Simulation summary

At the vdW-DF level, ZrHf5O3 (P31m) shows a lowest optical phonon at the zone centre (negative if imaginary) of 91.07 cm⁻¹. At the PET-OMat-S (machine-learned potential) level, Ga2NiHf6 (P-62m) shows a lowest optical phonon at the zone centre (negative if imaginary) of 65.85 cm⁻¹. At the DFT (r2SCAN) level, MgHg3S3Se (R3m) shows a lowest optical phonon at the zone centre (negative if imaginary) of 17.70 cm⁻¹. At the MACE-MPA-0 (machine-learned potential) level, AgGaSeTe (Cc) (at 3 GPa) shows a lowest optical phonon at the zone centre (negative if imaginary) of 22.26 cm⁻¹. At the PET-OMat-S (machine-learned potential) level, WNb (Fd-3m) (uniaxial strain ε = -2% along [001]) shows a lowest optical phonon at the zone centre (negative if imaginary) of 160.1 cm⁻¹. According to DFT-PBEsol, Hf3Si3N8 (R-3m) has a lowest optical phonon at the zone centre (negative if imaginary) of 115.6 cm⁻¹, a mean electronic relative permittivity of 8.129 and a long-wavelength refractive index (mean over directions) of 2.851. According to DFT-PBEsol, Nb2Ta2AsN3 (Pmm2) (+1.6% biaxial strain parallel to (001), zero out-of-plane strain) has a lowest optical phonon at the zone centre (negative if imaginary) of 81.16 cm⁻¹. At the PET-OMAD-S+D3(BJ) (machine-learned potential) level, epsilon-indium monoselenide (P-6m2) (uniaxial strain ε = +2.4% along [0001]) shows a lowest optical phonon at the zone centre (negative if imaginary) of 20.88 cm⁻¹. At the HISS level, PdSbAs (Pmn2_1) shows a lowest optical phonon at the zone centre (negative if imaginary) of 86.35 cm⁻¹. According to hybrid DFT (HSE06), ZnPdLaGe2 (I-4m2) ((110)-plane biaxial strain: +1%) has a lowest optical phonon at the zone centre (negative if imaginary) of 46.17 cm⁻¹. At the PET-OMAD-S (machine-learned potential) level, molybdenum disilicide (Cmcm) shows a lowest optical phonon at the zone centre (negative if imaginary) of 146.9 cm⁻¹. At the hybrid DFT (HSE06) level, GaRuSr2 (R3m) (at 1.5 gigapascals) shows a lowest optical phonon at the zone centre (negative if imaginary) of 74.70 cm⁻¹. At the vdW-DF-cx level, AuRb4Br3 (Cmmm) (using the Cs4AuBr3 cell parameters) shows a lowest optical phonon at the zone centre (negative if imaginary) of 29.12 cm⁻¹. According to PET-OMAD-S (machine-learned potential), Ir2Zr2Ca (I4/mmm) ((001)-plane biaxial strain: +3%) has a lowest optical phonon at the zone centre (negative if imaginary) of 100.0 cm⁻¹. At the AM05 level, BiCa2IO6 (R3) (remark: doubtful: it relaxed to a cell whose proportions differ from the given one's by over 8%) shows a lowest optical phonon at the zone centre (negative if imaginary) of 71.41 cm⁻¹. According to DFT (LDA), IrSrNaH6 (F-43m) has a lowest optical phonon at the zone centre (negative if imaginary) of 142.2 cm⁻¹. At the SevenNet-0 (machine-learned potential) level, Al2Ge2O7 (C2/m) shows a lowest optical phonon at the zone centre (negative if imaginary) of -102.0 cm⁻¹. At the WC level, PbTe3 (P4/mmm) shows a lowest optical phonon at the zone centre (negative if imaginary) of 32.10 cm⁻¹. At the PET-MAD-S 1.6 (machine-learned potential) level, PdMo2Ti3 (P4/mmm) shows a lowest optical phonon at the zone centre (negative if imaginary) of 91.70 cm⁻¹. According to DFT (r2SCAN), Ru2YP2 (I4/mmm) ([100], [001] shear strain component = +2.25%) has a lowest optical phonon at the zone centre (negative if imaginary) of 97.72 cm⁻¹. At the EAM (force field) level, FePdPt2 (P4/mmm) (+1.5% uniaxial strain along [110], other dimensions held) shows a lowest optical phonon at the zone centre (negative if imaginary) of 109.2 cm⁻¹. According to DFT (r2SCAN), GaIn4BAs6 (C222) has a lowest optical phonon at the zone centre (negative if imaginary) of 51.11 cm⁻¹, a mean lattice thermal conductivity at 300 K of 10.09 W/(m K) and a mean lattice thermal conductivity at 300 K with a single isotope of each element of 10.14 W/(m K). At the hybrid DFT (HSE06) level, CaRbSbI6 (P312) ((0001)-plane biaxial strain: +0.75%) shows a lowest optical phonon at the zone centre (negative if imaginary) of 17.67 cm⁻¹. At the DFT-PBEsol level, Al5Rh4Ru (P4/m) shows a lowest optical phonon at the zone centre (negative if imaginary) of 136.3 cm⁻¹, a resistivity from phonons at 300 K (in the basal plane) of 3.131 μΩ cm, a resistivity from phonons at 300 K (along c) of 3.698 μΩ cm, an electron-phonon coupling constant λ of 0.053 and an electrons' mean free path at 300 K of 74.90 nm. At the optPBE-vdW level, TeSe2 (C2) (remark: doubtful: it relaxed to a cell whose proportions differ from the given one's by over 8%) shows a lowest optical phonon at the zone centre (negative if imaginary) of 99.07 cm⁻¹. According to PET-MAD-S 1.6 (machine-learned potential), Sn2AuZr (P4/mmm) has a lowest optical phonon at the zone centre (negative if imaginary) of 86.77 cm⁻¹. At the rVV10 level, Pt5Se6Te4 (P3m1) shows a lowest optical phonon at the zone centre (negative if imaginary) of 20.41 cm⁻¹. At the DFT (r2SCAN) level, zinc sulphide (P3m1) ((11-20)-plane biaxial strain: -2%) shows a lowest optical phonon at the zone centre (negative if imaginary) of 27.17 cm⁻¹, a mean electronic relative permittivity of 5.438 and a long-wavelength refractive index (mean over directions) of 2.332. Experimentally, unstrained ZnS (F-43m) has a refractive index of 2.26 (infrared ATR crystal). Experimentally, unstrained ZnS (zincblende, F-43m) has an electronic permittivity of 5.07. At the PET-OMAD-S (machine-learned potential) level, LiAg2SbTe4 (I-42m) shows a lowest optical phonon at the zone centre (negative if imaginary) of 35.88 cm⁻¹. At the optPBE-vdW level, ceria (cerium dioxide) (Fm-3m) ((111)-plane biaxial strain: +1%) shows a lowest optical phonon at the zone centre (negative if imaginary) of 251.0 cm⁻¹. According to DFT-PBEsol, Au8CrZr (P4/m) has a lowest optical phonon at the zone centre (negative if imaginary) of 60.57 cm⁻¹. At the PET-MAD-S 1.6 (machine-learned potential) level, GeNbSi2C3Sn (Cm) (using the GePbSi2C3Sn cell parameters) shows a lowest optical phonon at the zone centre (negative if imaginary) of 126.5 cm⁻¹.